Computed values

crystal  symmetry  system  functional  remark  result
quartz (SiO2)  #154  Bi dopant on a Si site, net spin 0 μB at charge +1 and 1 μB at charge 0  HSE06 + one-dimensional multiphonon theory  such values missed their lab check badly, and real capture can be far faster  direct multiphonon capture cross-section at 300 K (hole capture at charge 0) 1.1e-16 cm²; direct multiphonon capture cross-section at 150 K (hole capture at charge 0) 8.9e-17 cm²; direct multiphonon capture cross-section at 450 K (hole capture at charge 0) 1.5e-16 cm²; direct multiphonon capture coefficient at 300 K (hole capture at charge 0) 6.4e-10 cm³/s; activation energy of the capture cross-section near 300 K (hole capture at charge 0) 0.02 eV
alpha-Al2O3  #167  Ir in an interstitial position, net spin 0 μB at charge +3 and 1 μB at charge +2, in a metastable form at charge +2  HISS + one-dimensional multiphonon theory with HSE06 coupling  the same atoms are lower as another defect; from an extrapolated curve; other routes probably dominate; such values missed their lab check badly, and real capture can be far faster  direct multiphonon capture cross-section at 300 K (electron capture at charge +3) 5e-18 cm²
wurtzite GaN  #186  Mo in an interstitial position, net spin 0 μB at charge +4 and 1 μB at charge +3, in a metastable form at charge +3  HISS + one-dimensional multiphonon theory with HSE06 coupling  a lower electronic state was found; an unsure charge correction; the repulsion is overstated; such values missed their lab check badly, and real capture can be far faster  direct multiphonon capture cross-section at 300 K (hole capture at charge +3) 2.5e-21 cm²
monoclinic HfO2  P21/c  P on O's site, on the O site with 3 Hf neighbours at a mean 2.08 Å, net spin 1 μB at charge +2 and 0 μB at charge +1, in a metastable form at charge +1  HSE06 + one-dimensional multiphonon theory  it has rearranged away from the named sites; one charge is never the lowest (negative U); other routes probably dominate; such values missed their lab check badly, and real capture can be far faster  direct multiphonon capture cross-section at 300 K (electron capture at charge +2) 1.3e-24 cm²; direct multiphonon capture cross-section at 450 K (electron capture at charge +2) 2.6e-23 cm²; direct multiphonon capture coefficient at 300 K (electron capture at charge +2) 1.2e-17 cm³/s